With PBEsol, we obtain for δ-molybdenum mononitride (P63mc) (+3% uniaxial strain along [0001], other dimensions held) a mean distance to the closest neighbouring atom of 2.149 Å, a shortest Mo–neighbor distance in the first coordination shell of 2.127 Å and a distance from Mo to its farthest first-shell neighbor of 2.253 Å.